- pristine Mo(110), surface Mo atom (bonded to 10 Mo, and to N and Mo of the adsorbate; 0.1 Å above the adsorbate-free surface's top heavy atom; one of 2 alike) beside intact adsorbed Mo(NtBu)2(NMe2)2, coverage 0.65 per nm²: RPBE ΔSCF on r2SCAN+rVV10 geometries (remark: its lab check passed, but had no case like this; at best metastable, as a reacted form is lower) Mo 3d5/2 binding energy (referenced to the Fermi level, calibrated to one measured line) 227.76 eV, molybdenum 3d5/2 core-electron binding energy shift (ΔCEBE) from the same level in the substrate -0.14 eV